First-principles data

Within HSE06-D3//r2SCAN+rVV10, SiHCl3 adsorbed on germanium (100)-(2×1) with one OH and one H on every dimer, the OH groups lined up on the same side of the row (coverage 0.78 per nm², reacted: split into SiOHCl3 (with OH from the surface, unbound) and H (on Ge), 1 Si-H bond opened) (remark: not checked against measurements; other products may be lower) is found to have a reactive adsorption energy from the gas (negative if exothermic) of -1.72 eV.